Calculated properties

HSE06-D3(BJ) on r2SCAN+rVV10 geometries run on SnS2/CuGaP2Se6 heterostructure (monolayer on polar monolayer), √3×√3/1×1 supercell, twist angle 30°, polar layer strained to match, its polarization pointing toward SnS2, which is on its Cu side (remark: not checked against measurements) finished: electrostatic potential difference (top vacuum minus bottom vacuum) = 0.245 V
optB86b-vdW run on monolayer GaSe-type AlSe on a polar α-In2Se3-type Ga2Se3 monolayer, 1×1 AlSe (GaSe type) cell on 1×1 polar-layer cell, polar layer strained to fit, P pointing away from AlSe, which is on the polar layer's sixfold side (remark: not checked against measurements) finished: electrostatic potential difference (top vacuum minus bottom vacuum) = -1.019 V